Within RPBE, a single Cu adatom on a pseudomorphic two-layer Co film on Cu(111) (remark: not checked against measurements; the added element's arrangement is assumed) is found to have a hopping diffusion barrier in the easiest direction of 0.076 eV.